Computed values

| crystal | symmetry | theory | remark | CBM effective mass [m_0] |
|---|---|---|---|---|
| ordered ZnTe0.75Se0.25 | No. 215 | DFT (PBEsol) | - | 0.09 |
| Ga8PAs5Sb2 | No. 160 | HSE06 hybrid DFT | - | 0.06 |
| Sc2InGa2N5 | No. 12 | optB88-vdW | - | 0.55 |
| Pb3ZnSeTe3 | Cm | HSE06 hybrid DFT | - | 0.23 |
| KLi6AsO6 | No. 166 | r2SCAN+rVV10 | - | 0.51 |
| PdSe2Br2Cl4 | No. 2 | TASK | doubtful | 2.03 |
| ScMg3AlO6 | No. 160 | r2SCAN meta-GGA | - | 0.45 |
| AlGaTe2 | Cm | rVV10 | - | 0.20 |
| Ca2PN3 | Cmc21 | DFT (PBEsol) | - | 0.82 |
| Cd2BeZnS3Se | No. 6 | DFT (PBEsol) | - | 0.16 |
| MgCd3S2Te2 | No. 156 | SCAN | - | 0.13 |
| Ba3AsBr3 | No. 221 | r2SCAN meta-GGA | - | 0.42 |
| Hg3NCl3 | No. 6 | HISS+SOC | - | 0.30 |
| Li2MgCl4 | No. 65 | HSE06 hybrid DFT | - | 0.40 |
| lithium aluminum selenide | No. 115 | vdW-DF-C09 | - | 0.21 |
| Li3LuAs2 | P-3m1 | r2SCAN meta-GGA | - | 0.33 |